First-principles data

According to SCAN0, Li2Lu2Pd2SnSi (R3m) has a theoretical band gap of 1.32 eV.
According to SOGGA11, Cs2SeS2 (Cmc21) (-2% uniaxial strain along [001]) (remark: doubtful: it relaxed to a cell whose proportions differ from the given one's by over 8%) has an energy relative to the unstrained cell of 0.637 meV/atom and a uniaxial stress, positive in tension of -0.128 GPa.
According to LAK, In3GaP3Sb (Cm) (remark: doubtful: the gap is so narrow that the bands may be inverted) has a hole mass (harmonic mean over directions) of 0.153 m_e.
At the DFT (PBEsol) level, NbIrCo2 (Amm2) (-2% uniaxial strain parallel to [010]) shows a volume of 12.6 Å³/atom.
According to PBE0@PBE, Ta2NbSbO10 (Pm) (ε_biax = +1.5% in the (010) plane) has a theoretical band gap of 4.16 eV.
At the DFT (PBEsol) level, CrPt6Cu (Fm-3m) (under an applied pressure of 6 GPa) shows a lattice constant a of 7.638 Å, a density of 19.17 g/cm³, a mean distance to the nearest neighbour of 2.700 Å, a shortest distance from Cr to its first shell of neighbours of 2.700 Å, a longest distance from Cr to its first shell of neighbours of 2.700 Å and a change in volume of -2.152 %.
At the r2SCAN meta-GGA level, AlWTiHf2N5 (Imm2) (-1% uniaxial strain along [010]) shows a density of states within about 0.2 eV of the Fermi level of 0.357 states/eV per atom, an energy relative to the unstrained cell of 1.781 meV/atom and a uniaxial stress, positive in tension of -5.652 GPa.
According to r2SCAN meta-GGA, rhenium triboride (ReB3) (R-3m) (ε_biax = -1.5% in the (0001) plane) has a lattice constant a of 5.098 Å, a lattice constant c of 9.532 Å, a density of 10.15 g/cm³, a mean distance to the nearest neighbour of 1.817 Å, a shortest distance from B to its first shell of neighbours of 1.678 Å and a longest distance from B to its first shell of neighbours of 1.742 Å.
According to WC, Ca2LaBiO6 (R-3) has a theoretical band gap of 2.27 eV.
At the DFT (PBEsol) level, MnFe2CoNi (Fmm2) (uniaxial ε_[010] = +2%, ε⊥ = 0) shows a mean distance to the nearest neighbour of 2.406 Å, a shortest distance from Fe to its first shell of neighbours of 2.399 Å and a longest distance from Fe to its first shell of neighbours of 2.427 Å.
At the PET-OMat-S (machine-learned potential) level, SrFe2Se6 (P-31m) (at 1.5 GPa) shows a volume of 21.9 Å³/atom.
At the PET-OMAD-S (machine-learned potential) level, Ag2HgSnSTe3 (Cc) shows a bulk modulus of 44 GPa.
At the DFT (PBEsol) level, Cd5SSeTe3 (R3m) (R3m ordering, 21% unlike pairs) shows an energy of formation of -0.43 eV/atom.
According to HSE06 hybrid DFT, Ru7Ge3Si (P-6m2) has a density of states within about 0.4 eV of the Fermi level of 0.431 states/eV per atom, a spin polarisation near the Fermi level of 5.65 % and a largest spin moment on one atom of 1.614 μB.
According to SevenNet-l3i5 (machine-learned potential), Ta9Ir (C2/m) (-2% uniaxial strain parallel to [010]) has an energy relative to the unstrained cell of 2.357 meV/atom and a uniaxial stress, positive in tension of -2.109 GPa.
According to PBEsol+DMFT, IrCo2Ni8 (C2/m) (-3% uniaxial strain along [010]) has a largest lasting moment of a d shell in the paramagnet of 1.180 μB, a largest instantaneous moment of a d shell of 1.724 μB and a mass enhancement of the quasiparticles of 2.344.